At the PET-OMat-S (machine-learned potential) level, Sc₃Co₆Cd₂In (C2/m) (remark: doubtful: the cell and its end members may not have kept one structure) shows a ΔE_mix vs. P4/mmm ScCo₂In and P4/mmm ScCo₂Cd of 1.931 meV per atom.